First-principles data

According to r²SCAN-D4//ωB97X-D3(BJ), the ionizing collision of an electron with a free WOCl₄ molecule producing WOCl₃ + Cl⁺ + 2e (remark: not checked against measurements) has a thermodynamic threshold energy at 0 K of 16.18 eV.

According to rev-vdW-DF2//r²SCAN+rVV10, the reaction Ga(CH3)* + 2 F* → GaF2(CH3)(g) at the added Ga atom (originally bonded to 6 F) on GaF₃(011̄2) slab with one more GaF₃ unit (2.01 nm² supercell) (remark: not checked against measurements) has an energy to desorb the etch product of 2.26 eV.

At the r2SCAN level, the fluorine interstitial in tantalum disilicide (P6₂22, #180) (most stable position, F coordination: 1 Si + 2 Ta) (remark: rough, from a coarse k-mesh) shows a defect relaxation volume of 13.0 Å3.

According to r²SCAN+rVV10, rock salt GaN with Y on 4.17% of the cation sites (stress-free, one quasi-random Ga46Y2N48 cell) (remark: this method missed its lab check) has an E − E_wz of 818.4 meV per formula unit.

According to r²SCAN + transition-state theory with r²SCAN vibrations, V_AlV_Nb in niobium trialuminide (I4/mmm, #139) (Strukturbericht D0_22) (remark: this method missed its lab check on diffusion in compounds; a lower path may exist; uses lower magnetic states in which it wasn't relaxed) has a log10(D_defect,c / cm² s⁻¹) at 300 °C of -32.3.

According to transition-state theory on rev-vdW-DF2 on r²SCAN+rVV10 geometries, one H2O molecule in amorphous C₉₆H₅₄ (a-C:H, [H] = 36 at.%) (remark: not checked against measurements; the glass is a bond-switching model; for the intact gas, which may also react with the glass; uncertain by an order of magnitude or more; a real film may be far more permeable) has a dilute-gas permeability at 200 °C (log10 of the value in mol/(m s Pa), median of 5 cells) of -27.1 and a dilute-gas permeability at 400 °C (log10 of the value in mol/(m s Pa), median of 5 cells) of -23.5.

According to HSE06, a defect pair of substitutional germanium and substitutional zinc in diamond cubic elemental silicon (Fd3̄m, #227) (charge 0, spin 1, about Cs symmetry, nucleus: Si with 4 Si at 2.36 to 2.37 Å, 6.68 Å from the atom with the most spin, mean of 2 alike) (remark: the ground state is unsure; the isotropic part lacks core polarization) has a ²⁹Si A-tensor principal component of least magnitude of -3.19 MHz, a ²⁹Si A-tensor principal component of second-largest magnitude of -3.36 MHz and a largest-magnitude principal value of the ²⁹Si hyperfine tensor of -10.4 MHz.

At the r2SCAN level, an O atom (neighbours Ga at 1.82 Å (which has 4 O), Zn at 1.94 Å (4 O), In at 2.07 Å (4 O); 3.28 Å from the defect) at an O vacancy (charge +1; the missing O was bonded to 2 In and 1 Ga; nearest metals Ga at 1.9 Å, In at 1.9 Å, In at 2.5 Å, Zn at 3.2 Å and In at 3.5 Å) in amorphous InGaZnO4 of low density (5.53 g/cm³) (remark: not checked against measurements; a learned potential made the glass; this form is never the stable one in HSE06) shows an oxygen-17 isotropic hyperfine coupling (HFC) of -31.5 MHz, a principal ¹⁷O hyperfine coupling constant of smallest magnitude of -22.4 MHz, a principal ¹⁷O HFCC (middle in magnitude) of -22.5 MHz and a largest-magnitude ¹⁷O A-tensor principal component of -49.6 MHz.